an optimally tuned hybrid (PBE-based) run on B3 N1 O9 Si3 [R32] finished: calculated optimally tuned hybrid-functional separation between the lowest direct gap and the fundamental gap = 0.00 eV, tuned fraction of short-range exact exchange = 34.8 %, Wannier spread Ω of the orbital used for tuning = 1.38 Å²